According to PBEsol, the (010) surface of Sc4BBr3Cl2 (C2/m) (3.6 Å film) has a computed bandgap energy of 0.1 eV. At the r²SCAN level, a (100)-oriented film of CaCo₄As₂ (about 14 Å thick (on the ordered crystal's own axes)) shows a computed bandgap energy of 0.0 eV. According to r²SCAN, CsAgS₃ (#15) has a computed bandgap energy of 1.5 eV. At the HISS level, Li₂BaSrSb₂ (#164) shows a computed bandgap energy of 1.4 eV. At the HSE12 level, a (110)-oriented film of TaMn (about 13 Å thick, with Co for the outermost Mn) shows a computed bandgap energy of 0.0 eV. At the r2SCAN+rVV10 level, the (110) surface plane of ScIrCoIn (#216) (6.7 Å film) shows a computed bandgap energy of 0.0 eV. According to LDA, the (110) surface plane of Ti₈N₃O₂ (#12) (15.1 Å film) has a computed bandgap energy of 0.0 eV. At the r²SCAN level, the (11-20) surface plane of MnFe₃Co₃ (#160) (6.1 Å film) shows a computed bandgap energy of 0.0 eV. According to HSE03, the (11-20) surface plane of HfCu₂ (#191) (6.3 Å film) has a computed bandgap energy of 0.0 eV. According to LDA, the (110) surface plane of Ba₅AgZn₄ (#123) (5.7 Å film) has a computed bandgap energy of 0.0 eV. At the vdW-DF2 level, the (101) surface plane of ScTi₂Co₃ (#123) (11.3 Å film) shows a computed bandgap energy of 0.0 eV. According to r²SCAN, the (11-20) surface plane of SrLaCu₂As₂ (#164) (8.3 Å film) has a computed bandgap energy of 0.0 eV. At the SCAN level, the (11-20) surface plane of AgBr₃ (#166) (6.3 Å film) shows a computed bandgap energy of 1.0 eV. At the AK13 level, NaH3Si2O6 (Fdd2) shows a computed bandgap energy of 7.9 eV. Experiment gives bulk PtGe2 (Pnnm) a band gap of 0 eV (metallic, no gap). According to HSEsol, the (110) surface of PtGe2 (Pnnm) (16.9 Å film) has a computed bandgap energy of 0.0 eV. According to LDA+SOC, MgRuO3 (P6322) has a computed bandgap energy of 0.0 eV. According to HSE03, a (001) film of Ni2AuCu8 (about 11 Å thick (on the ordered crystal's own axes)) has a computed bandgap energy of 0.0 eV. At the HSE06 level, La₂Al₂Se (#166) shows a computed bandgap energy of 0.0 eV. At the r²SCAN level, the (0001) surface of SrAg2S2 (P-3m1) (13.8 Å film) shows a computed bandgap energy of 1.2 eV. At the HSE03 level, La₃AuAg₃ (#44) shows a computed bandgap energy of 0.0 eV. According to HSEsol+SOC, the (11-20) surface plane of VNiGa (#194) (8.2 Å film) has a computed bandgap energy of 0.0 eV. According to PBEsol+DMFT, CrP (#109) has a computed bandgap energy of 0.0 eV. At the HSE12 level, the (11-20) surface plane of Au₃In₄Bi₃ (#156) (6.7 Å film) shows a computed bandgap energy of 0.0 eV. According to HISS, CaAg₂Sn₂ (#69) has a computed bandgap energy of 0.0 eV.